Calculated properties

a search for hops corrected in HSE06 (with a learned potential, which alone relaxed some or all structures) gives Mg32TeSe25S6 (R3m) a Mg vacancy migration barrier along the lowest-energy path (HSE06) of 0.88 eV.